Computed values

DFT-PBE gives Lu2FeB4 (space group Ibam) a volume per atom of 14 A^3/atom.

WC gives CrB-type HfAl (space group Cmcm, orthorhombic) (at p = 20 GPa) an electronic density of states near the Fermi level (within about 0.2 eV) of 0.540 states/eV per atom and an average Fermi velocity of 4.736 10⁵ m/s.